DFT results

| formula | system | theory | remark | result |
|---|---|---|---|---|
| amorphous oxide of In and Ga in the atomic ratio 1:2 | Ga atom (bonded to 4 O; to 5 O without the defect; 1.86 Å from the defect) at an O vacancy (charge 0; the missing O was bonded to 1 In and 2 Ga; nearest metals Ga at 1.6 Å, In at 1.7 Å, Ga at 1.9 Å, Ga at 3.0 Å and Ga at 3.4 Å) | HSE06 on r2SCAN geometries | such values missed their lab check; a learned potential made the glass | ⁷¹Ga quadrupole coupling C_Q (eQV_zz/h) -16.3 MHz |
| amorphous oxide of Ga and Zn in the atomic ratio 1:1 | Ga atom (bonded to 4 O at 1.79 to 1.92 Å), quenched structure 6, no defects | LAK on r2SCAN geometries | such values missed their lab check; a learned potential made the glass | ⁷¹Ga quadrupole coupling C_Q (eQV_zz/h) -24.9 MHz |
| amorphous Ga-Zn oxide (Ga:Zn = 5:1) | Ga atom (bonded to 6 O; to 5 O without the defect; 2.61 Å from the defect) at interstitial H (charge -1; as a hydroxyl; nearest metals Zn at 2.2 Å, Ga at 2.6 Å, Ga at 2.7 Å, Ga at 2.8 Å and Ga at 2.9 Å) | DFT (r2SCAN) | such values missed their lab check; a learned potential made the glass; metals trap two of the electrons; includes a lasting rearrangement of the glass | ⁷¹Ga quadrupole coupling C_Q (eQV_zz/h) -23.0 MHz; quadrupolar asymmetry parameter ηQ 0.36 |
| amorphous In-Ga oxide (In:Ga = 1:5) | Ga atom (bonded to 4 O; 3.52 Å from the defect) at an O vacancy with two H 3.9 and 4.1 Å away (charge 0; as two H on metals; the missing O was bonded to 3 Ga; the metals nearest to the vacant site are Ga at 2.1 Å, Ga at 2.1 Å, Ga at 2.8 Å, Ga at 2.9 Å and Ga at 2.9 Å) | LAK on r2SCAN geometries | such values missed their lab check; a learned potential made the glass; includes a lasting rearrangement of the glass | ⁷¹Ga quadrupole coupling C_Q (eQV_zz/h) 17.9 MHz |
| amorphous oxide of Ga and Zn in the atomic ratio 2:1 | Ga atom (bonded to 4 O; 3.97 Å from the defect) at interstitial H (charge +1; as a hydroxyl; nearest metals Ga at 2.4 Å, Ga at 2.4 Å, Ga at 2.6 Å, Ga at 2.9 Å and Ga at 2.9 Å) | LAK on r2SCAN geometries | such values missed their lab check; a learned potential made the glass; includes a lasting rearrangement of the glass | ⁷¹Ga quadrupole coupling C_Q (eQV_zz/h) -10.8 MHz |